First-principles data

formula & case & method & remark & result \\
\hline
bare Mo(110) surface & surface Mo atom (bonded to H and 10 Mo; level with the adsorbate-free surface's top heavy atom; one of 2 alike) beside the adsorbed product of the step Me* → CH2* + H* (earlier: Me is adsorbed alone), coverage 0.89 per nm² & RPBE ΔSCF on r2SCAN+rVV10 geometries & the product may have lower forms & core-level Mo 3d5/2 binding energy (from the Fermi level, calibrated to one measured line) 227.72 eV; core-level Mo 3d5/2 binding-energy shift (relative to the substrate's own line) -0.17 eV \\
bare a-InGaZnO$_4$ slab & etch step *Zn + *OH + HF(g) → *Zn-F + H2O(g) (HF turning OH into H2O, with its F going to Zn; once the site has reacted with 1 HF), 1.16 nm² cell & rev-vdW-DF2//r2SCAN+rVV10 & not checked against measurements; a barrierless path may exist; one patch of a glass that a learned potential made; other bonds change too; the saddle may be that of another motion & reverse barrier (from the adsorbed products) 1.07 eV; overall barrier (largest rise from any state to a later one, desorption included) 1.45 eV \\
SiO$_2$ (amorphous, low density) & one H2 molecule, at one cell's lowest site, centred 3.11 Å from the nearest atom of the undisturbed glass, closest contact H to O 2.87 Å & r2SCAN on r2SCAN+rVV10 geometries & not checked against measurements; the glass is a bond-switching model & solution energy (from the free gas, negative if bound) -0.04 eV \\
bare monoclinic HfO2(-111) & reaction Hf* + 2 BBr3(g) → [2 B in Hf's place, with 2 Br adsorbed]* + HfBr4(g) at a top Hf atom (originally bonded to 6 O), 1.31 nm² cell & rev-vdW-DF2//r2SCAN+rVV10 & not checked against measurements & reaction energy of the conversion -4.90 eV \\
PhEt-covered ruthenium (0001) surface & 1.59 nm² cell, PhEt: ethylbenzene & rev-vdW-DF2 & - & work function (2.5 per nm²) 3.46 eV; mean Bader charge per adsorbate (2.5 per nm²) -0.55 e \\
Si(110):H with one Si–H bond per top-layer atom & reaction Si-H* + SiH3Me → Si-SiH2Me* + H2 (SiH3Me = methylsilane), 1.25 nm² cell, gas at 10 Pa & transition-state theory on HSE06-D3(BJ)//r2SCAN+rVV10 & not checked against measurements & log10 of the rate constant of desorption of the gaseous product in s⁻¹ (250 °C) 11.4 \\